DFT results

Task: estimate the rev-vdW-DF2 result for Ru(C6H6) adsorbate on RuAl(100), Al-terminated.
Answer: net Bader charge on the adsorbate -1.63 e, work function change on adsorption (one adsorbate per 1.07 nm²) -0.17 eV and highest harmonic wavenumber of the adsorbate 3100 cm-1

Task: estimate the B3LYP-D4/C-PCM result for the third transition state for cleavage of the Si–O bond in the SiO2 cluster model SiF3-OSiH3 by H2PO4⁻ in aqueous solution (3 further explicit waters, etchant at 1 mol/L, associative path; at this point: 2 H transfers).
Answer: Si-O distance (bond to the leaving group) 1.790 Å and magnitude of the imaginary frequency 626 cm-1

Task: estimate the DFT-LDA result for rutile TiO2 with 1 W for Ti and 2 N for O in 8 formula units (lowest arrangement found, stress-free, space group Cm, the ideal rutile cell's axes a ≤ b) (remark: not checked against measurements).
Answer: lattice constant a 4.586 Å, lattice constant b 4.586 Å, lattice constant c 2.936 Å, volume per formula unit 30.87 Å³ and largest deviation of a cell angle from 90° 0.6 degrees

Task: estimate the GGA-PBEsol result for polar orthorhombic (Pca21) ZrO2 with Sr on 3.12% of the cation sites and compensating vacancies on 1.56% of the O sites ((001) film at +3% biaxial strain, one quasi-random Zr31SrO63 cell, lowest unconstrained path found for polarization reversal in 32 formula units) (remark: not checked against measurements; the path passes a structure below both polar states; its saddle is one of uniform reversal).
Answer: switching barrier 9.3 meV per formula unit

Q: What does r2SCAN+rVV10 give for bis(2,4-dimethylpentadienyl)ruthenium adsorbed on a full inhibitor layer of aniline (bound by aniline → C6H6N* + ½ H2; 1.9 per nm²) on bare Ru(0001) surface (1.57 nm² supercell) (remark: not checked against measurements)?
A: The molecular adsorption energy (negative if bound) is -1.11 eV.

Q: What does ωB97M(2)//PBE0-D3(BJ) give for the gas-phase reaction GeF4(SMe2) → GeF4 + Me2S (remark: not checked against measurements)?
A: The bond dissociation enthalpy at 298 K is 40.2 kJ/mol.

Task: estimate the r2SCAN ΔSCF result for a Ga atom (with a share of the trapped electrons; neighbours O at 1.88, 1.90 and 1.92 Å; nearest metal Ga at 2.65 Å; 3.6 Å from the defect) at an O vacancy holding one H (charge -1; as H on metal; the missing O was bonded to 1 In and 2 Zn; nearest metals Zn at 1.9 Å, In at 2.2 Å, Zn at 2.4 Å, Ga at 3.0 Å and Zn at 3.5 Å) in amorphous form of InGaZnO4 (remark: not checked against measurements; a learned potential made the glass; metals trap two of the electrons, and in HSE06 such forms are almost never as stable as charge +1; without the cell's charged background, about 0.2 eV higher per unit of positive charge).
Answer: core-level Ga 2p binding-energy shift (relative to its element's mean in the defect-free film) -0.71 eV

Q: What does PBEsol on HSE06 geometries give for an oxygen vacancy neighboring carbon on the oxygen site in α-Al2O3 (charge +1, spin 1/2, about C1 symmetry, nucleus: C with 4 Al at 1.87 to 2.08 Å, part of the defect and with the most spin)?
A: The isotropic ¹³C hyperfine coupling a is 38.5 MHz, the axial ¹³C hyperfine coupling b (A∥ = a + 2b) is 62.0 MHz and the net spin on the atom (in its Voronoi cell) is 0.713 electrons.